Computed values

revPBE predicts that monoclinic GeSiN2O(001) surface [P2_1] (film thickness 19.3 Å) has an E_vac − E_CBM of 3.3 eV.
r²SCAN+D3(BJ) predicts that rhombohedral Sn3Se5S [R3] (remark: doubtful: it includes the strain energy of another functional's geometry) has a ΔHf of -0.5 eV per atom.
PET-MAD-S 1.6 (machine-learned potential) gives the (100) surface of VCoSi [Pnma] (11.9 Å film) a surface energy σ of 3.5 J/m2.
PET-OMAD-S (machine-learned potential) gives Cd2Zn2Te3Se [R3m] an elastic stiffness coefficient c44 of 15.08 GPa, a maximum phonon frequency at Γ (simulation cell) of 215.4 1/cm, a Poisson's ratio from the Hill-averaged bulk and shear moduli of 0.333, a polycrystalline longitudinal sound velocity of 3.486 km/s, a S-wave velocity of the polycrystalline material of 1.745 km/s and a θD from elastic constants of 188.6 K.
DFT (r2SCAN) gives a neutral In vacancy (next to 1 As and 3 Sb) in In4GaAs2Sb3 [Cm] (30-atom cell) (remark: doubtful: the moment doesn't fit the electron count, so bands are partly filled on this k-mesh) a net spin magnetisation per cell of 0.583 Bohr magnetons and a maximum spin magnetic moment on a single atom of 0.116 Bohr magnetons.
SevenNet-l3i5 (machine-learned potential) gives monoclinic TlBiSSe [C2/m] a bulk modulus of 36 GPa.
RPBE predicts that orthorhombic Sc2TaNbO8(001) surface [Immm] (film thickness 10.3 Å) has a calculated bandgap of 2.1 eV.
DFT (PBEsol) predicts that B8P3N5 [Cm] has a ΔHf of -0.5 eV per atom.
DFT (LDA) predicts that rock-salt lead selenide(110) surface [Fm-3m] (film thickness 13.1 Å) (remark: doubtful: it includes the strain energy of another functional's geometry) has a surface energy σ of 0.5 J/m2.
AM05 gives hexagonal ScZn2Te3H [P-6m2] a calculated bandgap of 0.0 eV.
revTPSS gives the (001) surface of CaCl2-type CaBr2 [Pnnm] (10.8 Å film) (remark: doubtful: it includes the strain energy of another functional's geometry) a surface energy σ of 0.3 J/m2.
DFT (PBEsol) gives trigonal In2AlSb3(11-20) surface [P3m1] (film thickness 4.5 Å) a calculated bandgap of 1.2 eV.